Computed values

With r2SCAN+rVV10 with HSE06 band edges, we obtain for the PtSSe/HfSSe vdW heterojunction an electron barrier from the lower sheet into the upper of 0.858 eV.